DFT (PBE) run on Hf2ZrSi3O12 (P1) (remark: doubtful: it includes the strain energy of another functional's geometry) finished: mixing enthalpy with respect to P2 HfSiO4 and P2 ZrSiO4 = -0.522 meV per atom